DFT (PBE) run on VCoCuAl in P4mm, (110) surface, 3.9 Å film finished: mean distance to the nearest neighbour = 2.355 Å, distance between the film's outermost nuclei = 2.381 Å, shortest distance between two atoms = 2.209 Å